Computed values

monoclinic InGa$_{5}$P$_{2}$As$_{4}$ (No. 6); GFN1-xTB (tight binding); incompressibility 63 GPa
hexagonal Ca$_{3}$Sn (No. 176); PET-OMat-S (machine-learned potential); incompressibility 22 GPa
Ti4FePd3 (P4/mmm); DFT-PBEsol; incompressibility 180 GPa
hexagonal Mg$_{3}$Y$_{3}$AuCu$_{2}$ (No. 189); DFT-PBEsol; incompressibility 68 GPa
AlSiS3 (P-31m); DFT-PBEsol; incompressibility 70 GPa
monoclinic Hf$_{2}$TiRu$_{6}$Fe$_{3}$C$_{3}$ (No. 12); PET-OMat-S (machine-learned potential); incompressibility 238 GPa
orthorhombic MgY$_{6}$Ru$_{5}$ (No. 71); DFT-PBEsol; incompressibility 107 GPa
rhombohedral La$_{3}$Cu$_{4}$AlIn$_{3}$ (No. 160); PET-OMat-S (machine-learned potential); incompressibility 67 GPa
triclinic Ag$_{2}$Sn$_{3}$SiAs$_{6}$ (No. 1); DFT-r2SCAN; incompressibility 59 GPa
monoclinic W$_{2}$GeSi$_{3}$ (No. 11); PET-OMAD-S (machine-learned potential); incompressibility 208 GPa
hexagonal CaMgCu (No. 189); SevenNet-l3i5 (machine-learned potential); incompressibility 40 GPa
orthorhombic Ti$_{6}$V$_{6}$Mn$_{2}$Cu (No. 69); PET-OMat-S (machine-learned potential); incompressibility 143 GPa
tetragonal Rb$_{3}$TcO$_{4}$ (No. 121); MACE-MPA-0 (machine-learned potential); incompressibility 27 GPa
monoclinic PtCdAg$_{3}$ (No. 8); PET-OMat-S (machine-learned potential); incompressibility 104 GPa
Ti4AgZn (P4/mmm); SevenNet-l3i5 (machine-learned potential); incompressibility 113 GPa
tetragonal CaNi$_{2}$Ga$_{2}$ (No. 139); MACE-MPA-0 (machine-learned potential); incompressibility 73 GPa
monoclinic CaLa$_{2}$Ru (No. 12); PET-MAD-S 1.6 (machine-learned potential); incompressibility 27 GPa
HgIn4P4S (R3m); PET-MAD-S 1.6 (machine-learned potential); incompressibility 63 GPa
monoclinic Li$_{2}$Al$_{2}$Se$_{3}$S (No. 5); PET-MAD-S 1.6 (machine-learned potential); incompressibility 41 GPa
monoclinic Pd$_{3}$Se$_{4}$ (No. 12); DFT-r2SCAN; incompressibility 80 GPa
monoclinic Ti$_{3}$Co$_{3}$Ni$_{2}$Al$_{2}$ (No. 12); PET-OMat-S (machine-learned potential); incompressibility 161 GPa
Nb2Zr2B3 (C2/m); DFT-r2SCAN; incompressibility 164 GPa
cubic W$_{6}$PdIr (No. 200); PET-OMat-S (machine-learned potential); incompressibility 277 GPa
orthorhombic RuNi$_{2}$Cu$_{2}$Al$_{5}$ (No. 38); DFT-r2SCAN; incompressibility 169 GPa
tetragonal CaIr$_{2}$SiGe (No. 129); DFT-PBEsol; incompressibility 160 GPa
Ni3PdAu3In2 (Cm); MACE-MPA-0 (machine-learned potential); incompressibility 128 GPa
trigonal ZrTaCSn (No. 164); PET-OMAD-S (machine-learned potential); incompressibility 147 GPa
Co6NiAgCu4 (Cm); EAM (force field); incompressibility 131 GPa
Na2AgTl3S6 (C2/m); DFT-PBEsol; incompressibility 49 GPa
TaTi5WCo5 (Imm2); MACE-MPA-0 (machine-learned potential); incompressibility 185 GPa
tetragonal SrRhAuGa$_{2}$ (No. 129); PET-MAD-S 1.6 (machine-learned potential); incompressibility 83 GPa
monoclinic In$_{2}$AlPSb$_{2}$ (No. 6); PET-OMAD-S (machine-learned potential); incompressibility 50 GPa